{"compound": "cubic Cr-Ir compound Cr3Ir", "space_group": "#223", "system": "Ir-site Sn, 25% Sn", "method": "r2SCAN", "lattice parameter a [angstrom]": 4.657, "mean dopant–neighbour distance over the 12 closest atoms [angstrom]": 2.685, "relative variation of the volume per atom [%]": 3.015}